Simulation summary

Task: estimate the RPBE//rev-vdW-DF2 result for H<sub>2</sub>* → 2 H* on acac-precovered Rh(111) (2.5 acac/nm²) (1.57 nm² cell, acac: acetylacetonate) (remark: the clean surface's cell may differ in width).
Answer: E<sub>TS</sub>(covered) − E<sub>TS</sub>(clean), both relative to the gas phase 0.22 eV

Task: estimate the DD-RSH-CAM result for a tungsten atom occupying an aluminum lattice site in YAG (Y<sub>3</sub>Al<sub>5</sub>O<sub>12</sub>) (substitutional site 16a, coordination number 6 with O ligands, mean bond length at the site 1.92 Å).
Answer: d<sub>min</sub>(W–O), q = -3 2.09 Å and off-centre displacement of the W atom at charge -3 0.32 Å

Q: What does PBEsol on HSE06 geometries give for interstitial H (charge +1; 2.5 Å into the Si from the interface; nearest its centre are H at 0.0 Å, Si at 1.7 Å and Si at 1.7 Å) in a stack of SiO<sub>2</sub>/Si(001) (model 2) (remark: atoms' shifts narrowly missed their lab check; one small model of the interface)?
A: The defect-induced initial-state Si 2p core-level shift for one atom 3.3 Å from the defect center is 0.32 eV, the defect-induced Si 2p XPS binding energy shift in the initial-state approximation for the one atom of the lower-valued of 2 types located 3.4 Å from the center of the defect is 0.32 eV, the defect-induced Si 2p XPS binding energy shift in the initial-state approximation for the one atom of the higher-valued of 2 types located 3.4 Å from the center of the defect is 0.39 eV, the defect-induced initial-state O 1s core-level shift for one atom 3.4 Å from the defect center is 0.37 eV, the defect-induced initial-state O 1s core-level shift for one atom 3.8 Å from the defect center is 0.39 eV and the initial-state contribution to the defect-induced Si 2p binding-energy shift ΔE<sub>B</sub>, averaged over 2 atoms at a distance of 3.9 Å from the defect center is 0.34 eV.

Task: estimate the r²SCAN result for a magnesium atom occupying a silicon lattice site paired with a vacant oxygen site in quartz (SiO<sub>2</sub>) in P3<sub>2</sub>21 (q = -2) (remark: such values missed their lab check).
Answer: defect-induced change in the 1s binding energy of one oxygen atom 2.2 Å from the center of the defect (initial-state model, relative to the perfect crystal) -4.02 eV, initial-state O 1s core-level binding-energy shift relative to the perfect crystal (single atom 2.3 Å from the defect center, lower value of the 2 inequivalent sites at that distance) -3.97 eV, initial-state ΔE<sub>B</sub>(O 1s) w.r.t. perfect crystal (one atom at r = 2.3 Å from defect center, higher-valued of 2 site types at this r) -3.89 eV, defect-induced change in the 1s binding energy of one oxygen atom 3.0 Å from the center of the defect (initial-state model, relative to the perfect crystal) -2.24 eV, defect-induced change in the 1s binding energy of one oxygen atom 3.2 Å from the center of the defect (initial-state model, relative to the perfect crystal) -2.14 eV and initial-state O 1s core-level binding-energy shift relative to the perfect crystal (single atom 3.3 Å from the defect center, lower value of the 2 inequivalent sites at that distance) -2.05 eV

Q: What does r2SCAN + T-matrix and Boltzmann transport give for a selenium atom occupying an arsenic lattice site in cubic BAs in F-43m (defects of charge +1 at 1 × 10²⁰ cm⁻³, no scattering by free electrons or holes) (remark: this method missed its lab check on dopants that give free carriers)?
A: The mean defect scattering rate of 1.5 THz phonons is 0.0084 ns⁻¹, the mean defect scattering rate of 2 THz phonons is 0.026 ns⁻¹, the mean defect scattering rate of 3 THz phonons is 0.14 ns⁻¹, the mean defect scattering rate of 4 THz phonons is 0.69 ns⁻¹, the mean defect scattering rate of 6 THz phonons is 4.2 ns⁻¹ and the mean defect scattering rate of 8 THz phonons is 12 ns⁻¹.

Task: estimate the rev-vdW-DF2 result for an ordered monolayer of the thiol C2H6S (R-SH → RS* + ½ H2, R = ethyl) on bare Ni(111) surface (3.85 × 10¹⁴ molecules/cm², 1 per cell).
Answer: average number of bonds anchoring the adsorbate to the surface 3 per molecule and average adsorbate–substrate bond length d(S–Ni) 2.19 Å

Task: estimate the binary-encounter-Bethe (BEB) theory on Hartree-Fock orbitals with an ωB97M-V threshold result for gaseous HfCl3(NC4H8) (name: trichloro(pyrrolidino)hafnium) (remark: not checked against measurements; Hartree-Fock's electronic state may differ from DFT's).
Answer: total electron-impact ionization cross section at 10 eV 0.151 Å², total electron-impact ionization cross section at 12 eV 0.456 Å², total electron-impact ionization cross section at 15 eV 2.47 Å², total electron-impact ionization cross section at 20 eV 7.99 Å², total electron-impact ionization cross section at 30 eV 15.8 Å² and total electron-impact ionization cross section at 50 eV 22.3 Å²

Task: estimate the HSE06-D3(BJ)//r2SCAN+rVV10 result for the reaction N-H* + AlCl3 → N-AlCl2* + HCl (first ligand exchange) on AlN(10-10), with one NH2 on each top Al and one H on each top N (0.93 nm² cell) (remark: r2SCAN+rVV10 missed its lab check on barriers).
Answer: transition-state energy relative to the adsorbed state 0.71 eV, E<sub>TS</sub> − E(separated reactants) -1.97 eV, E<sub>a</sub>,rev (from adsorbed products) 0.49 eV and overall activation energy, largest rise from any state to a later one, with desorption included 1.49 eV

Task: estimate the LAK on r2SCAN geometries result for an O atom (neighbours In at 2.19 Å (which has 5 O), In at 2.20 Å (5 O), In at 2.27 Å (5 O), In at 2.35 Å (5 O); 2.73 Å from the defect) at an O vacancy holding one H (charge +1; as H on metal; the missing O was bonded to 1 In, 1 Ga and 1 Zn; nearest metals Ga at 2.0 Å, Zn at 2.0 Å, In at 2.2 Å, In at 3.2 Å and In at 3.3 Å) in amorphous In-Ga-Zn oxide (In:Ga:Zn = 4:2:3) (remark: such values missed their lab check; a learned potential made the glass; includes a lasting rearrangement of the glass).
Answer: C_Q (e²qQ/h) of ¹⁷O 2.40 MHz and electric-field-gradient (EFG) asymmetry η 0.64

Task: estimate the CCSD(T)//ωB97X-D3(BJ) result for the gas-phase dissociative ionization e⁻ + Au(PMe3) → Au + PMe3⁺ + 2 e⁻ (remark: not checked against measurements).
Answer: thermodynamic threshold (T = 0 K) 9.24 eV

Task: estimate the detailed balance with unit sticking on r2SCAN+rVV10//rev-vdW-DF2 result for BH2Cl adsorbed on Mo(110) (remark: the same calculation in rev-vdW-DF2 missed its lab check on binding energies).
Answer: log10(k<sub>d</sub>/s⁻¹) for desorption at 200 °C -13.9, log10(k<sub>d</sub>/s⁻¹) for desorption at 300 °C -8.5 and log10(k<sub>d</sub>/s⁻¹) for desorption at 400 °C -4.7

Task: estimate the PBEsol result for the band of the rock of CH3 bonded to Si (mixed with the bend of OH bonded to two Al; the highest in wavenumber of 3 such; 4 modes per cell) at the reacting site after the step O-H* + SiMe3(NMe2) → O-SiMe3* + HNMe2 on hydroxylated α-Al2O3(0001), with 15.3 bridging OH per nm² (1.4 nm² cell) (remark: not checked against measurements; the product may have lower forms; rough, from few k-points).
Answer: infrared band strength per cell, summed over the two in-plane axes 220 km/mol

Q: What does ωB97M-V//ωB97X-D3(BJ) give for the gas-phase dissociation HfEtCl2⁺ (rearranged) → HfCl2⁺ + C2H5 (remark: not checked against measurements)?
A: The dissociation energy at 0 K is 3.75 eV.

Q: What does rev-vdW-DF2//r2SCAN+rVV10 give for the reaction Ru(EtCp)2 → C14H17Ru* + H* (dissociative adsorption) on Ir(111) clean surface (surface cell area 1.02 nm²) (remark: not checked against measurements)?
A: The reaction energy ΔE, separated reactants → product, at the most favorable site found is -0.83 eV.

Task: estimate the HSE06 on r2SCAN+rVV10 geometries result for C substituting for N at the 180° domain wall on (10-10) in wurtzite AlN (+2% in-plane (0001) biaxial strain, zigzag inversion domain wall IDB*, charge -1, wall coverage of one defect per 93 Å²) (remark: not checked against measurements; uncorrected for its images' field, which can attract the wall).
Answer: binding energy between defect and domain wall, E<sub>b</sub> > 0 for attraction 0.029 eV and absolute energy difference between the two domains 0.000 eV

Task: estimate the r2SCAN+rVV10 result for GaEt3 adsorbed on bare Ti(0001) (0.84 intact molecules per nm²) (remark: this method missed its lab check; the slab's magnetism is unchecked; the slab's magnetism is probably much exaggerated; at best metastable, as a reacted form is lower in r2SCAN+rVV10).
Answer: E<sub>ads</sub> (negative for stable adsorption) -2.36 eV

Task: estimate the r2SCAN with semicore states result for an In atom (bonded to 6 O at 2.07 to 2.28 Å) in amorphous InGaZnO<sub>4</sub> (defect-free, melt-quenched sample 2) (remark: such values missed their lab check, which had only other elements; a learned potential made the glass).
Answer: ¹¹⁵In C_Q -171 MHz

Task: estimate the B3LYP-D4/C-PCM with 12 explicit outer waters result for the monoanion [NbO(C<sub>2</sub>H<sub>3</sub>O<sub>2</sub>)(OH)<sub>3</sub>(H<sub>2</sub>O)]⁻ in water solution (octahedral, singlet, ligand bound by 1 carboxyl O; ligand, in any protonation state: acetate).
Answer: average Nb–O bond distance for coordinated carboxy groups 2.105 Å, mean Nb–O(oxido) bond length 1.755 Å, average niobium–hydroxide bond distance 1.989 Å, average Nb–O distance to the coordinated water molecules 2.465 Å, number of solute–H···OH₂ hydrogen bonds to the outer waters 4 and number of solute–outer water hydrogen bonds with the solute as acceptor 7

Q: What does r²SCAN give for an oxygen interstitial in hexagonal La<sub>2</sub>O<sub>3</sub> in P-3m1 (charge state 0, at the O site with 6 La neighbors at 2.73 Å)?
A: The net Bader charge of one oxygen atom located 0.0 Å from the centre of the defect is -0.76 e, the net Bader charge of one oxygen atom located 1.5 Å from the centre of the defect is -0.76 e, the net Bader charge of one lanthanum atom located 2.4 Å from the centre of the defect is 2.10 e, the net Bader charge of one lanthanum atom located 2.5 Å from the centre of the defect is 2.09 e, the net Bader charge of one lanthanum atom located 2.6 Å from the centre of the defect is 2.10 e and the net Bader charge of one oxygen atom located 2.6 Å from the centre of the defect is -1.34 e.

Q: What does rev-vdW-DF2 give for Al/Co-terminated CoAl(110) with one outermost Al atom replaced by Ti?
A: The height of the titanium atom over the uppermost atoms of the pristine surface is -0.02 Å, the Ti off-centering distance is 0.02 Å, the Ti–Co nearest-neighbour distance is 2.46 Å, the Ti–Al nearest-neighbour distance is 2.87 Å, the Ti Bader charge is 1.13 e and the largest atomic displacement in the host lattice is 0.06 Å.

Task: estimate the rev-vdW-DF2 result for a single N-for-Rh substitution 0.2 Å under the mixed Al–Rh termination of RhAl(110) (off-site relaxation of N) (remark: this method missed its lab check on pure metals; metastable, as the impurity lies lower away from the site).
Answer: formation energy of substitutional N at the Rh site relative to NH<sub>3</sub>(g) − 3/2 H<sub>2</sub>(g) and Rh(s) 2.88 eV and segregation energy E<sub>seg</sub> with respect to the same type of site at a depth of 4.3 Å (negative if this site is favoured) -1.06 eV

Q: What does transition-state theory on optB88-vdW//r2SCAN+rVV10 give for the reaction Si2Cl6 → Si(SiCl3)Cl2* + Cl* at a full inhibitor layer of (dimethylamino)trimethylsilane (bound by SiMe3(NMe2) → SiC5H14N* + ½ H2; 2.0 per nm²) on bare W(110) (1.48 nm² cell, gas at 10 Pa) (remark: not checked against measurements; from a constrained structure, not a true saddle; the inhibitors move aside, over an unknown barrier; the top may be a constrained point on the way into the layer; with estimated vibrations)?
A: The Arrhenius activation energy referenced to the adsorbed state at 400 °C is 1.05 eV, the log10(k/s⁻¹) from the adsorbed state at 400 °C is 4.4 and the lg of the reactive collision probability at the surface at 400 °C is -8.5.

Q: What does rev-vdW-DF2 on r2SCAN+rVV10 geometries give for one O atom on free-standing pristine graphene (remark: r2SCAN+rVV10 missed the one such barrier measured; bonds of the sheet break open; the atom probably desorbs more easily than it passes; partly strain, at r2SCAN+rVV10's lattice constant)?
A: The activation barrier for migration from the landing site through the 2D layer is 5.11 eV.

Q: What does PBE0-D3(BJ)/SMD//B3LYP-D4 give for aqueous-phase H<sub>2</sub>O<sub>2</sub> oxidation of the Ge-H bond in the Ge(GeH<sub>3</sub>)<sub>2</sub>F-H cluster model of Ge (3 additional explicit water molecules, 1 M etchant, stepwise oxidation) (remark: this method missed its lab check; in ωB97M-V/SMD it lies below a neighboring minimum, so is no barrier from that side)?
A: The Gibbs energy change at 25 °C on going from the separated reactants to transition state 1 (Ge-O formation accompanied by 2 H transfers) is 61.9 kJ/mol.

Q: What does one-shot HSE06 on r2SCAN+rVV10 orbitals and geometries give for an unsupported (001) nanosheet comprising 6 cationic layers of t-HfO<sub>2</sub> (P42/nmc) (1 O removed from each face of the 25 Å² slab cell with 2 Cl added for each one, indexed using cell edges of 3.6, 3.6 and 5.2 Å) (remark: not checked against measurements)?
A: The bulk energy difference ΔE, parent phase minus monoclinic (P21/c) phase is 155.5 meV per cation.

Task: estimate the harmonic transition-state theory on r2SCAN+rVV10//rev-vdW-DF2 result for the reaction CH3CNCH3* → CH3CNCH2* + H* on Ni/Si-terminated NiSi(111) (remark: the same calculation in rev-vdW-DF2 missed its lab check on barriers; the surface itself rearranges).
Answer: log10(k<sub>f</sub>/s⁻¹) at 200 °C 0.0, log10(k<sub>f</sub>/s⁻¹) at 300 °C 2.0, log10(k<sub>f</sub>/s⁻¹) at 400 °C 3.5 and log10(k<sub>rev</sub>/s⁻¹) at 300 °C, per site at unit coverages 1.8

Q: What does PBEsol at r2SCAN's lattice give for a gold substitutional paired with interstitial fluorine in diamond cubic Si in Fd-3m (charge -1, C1 but nearly Cs symmetry, local vibrational mode: the only one, mainly a stretch of Si-F)?
A: The harmonic wavenumber for a supercell of 64 lattice sites with single-k-point sampling is 738 1/cm.

Q: What does RPBE on r2SCAN geometries give for substitutional Pt on the Pd site in amorphous Pd<sub>78</sub>Cu<sub>6</sub>Si<sub>16</sub> (site-averaged) (remark: not checked against measurements; a learned potential made the glass)?
A: The site-substitution energy against elemental bulk Pt and Pd is 0.00 eV.

Task: estimate the HSE06 on r2SCAN+rVV10 geometries result for the P21/c monoclinic phase of Hf<sub>0.5</sub>Zr<sub>0.5</sub>O<sub>2</sub> with Ga dopants on 12.5% of cation sites and Nb co-dopants on 12.5% (cell and ions relaxed to zero stress, single Hf<sub>12</sub>Zr<sub>12</sub>Ga<sub>4</sub>Nb<sub>4</sub>O<sub>64</sub> SQS cell) (remark: not checked against measurements).
Answer: calculated E<sub>gap</sub> (counting any defect levels) 4.44 eV

Q: What does RPBE//r2SCAN+rVV10 give for the etch reaction LaCl3(s) + 2 pyridine(g) → LaCl3(py)2(g) (py = pyridine) of bulk solid phase of LaCl<sub>3</sub> in P63/m (remark: only r2SCAN+rVV10 has a lab check's verdict)?
A: The overall ΔE per removed atom is -0.22 eV.

Task: estimate the HSE06 on r2SCAN geometries result for a Zn atom (bonded to 4 O; 3.45 Å from the defect) at an O vacancy holding two H (charge 0; as two H on metals; the missing O was bonded to 4 Zn; nearest metals Zn at 1.7 Å, Zn at 1.8 Å, Zn at 2.8 Å, Zn at 2.9 Å and Zn at 3.7 Å) in amorphous Ga-Zn-O with Ga:Zn = 1:5 (remark: such values missed their lab check; a learned potential made the glass; the sign means little, as η is near 1).
Answer: C_Q(⁶⁷Zn) -6.9 MHz

Q: What does ωB97M-V/SMD//B3LYP-D4 with no outer waters give for aqueous [Sn(OH)5(H2O)]⁻ (octahedral, singlet)?
A: The lowest Sn–OH Wiberg bond index is 0.54, the maximum Sn–OH Wiberg bond index is 0.56 and the WBI for the Sn–O<sub>water</sub> bond is 0.21.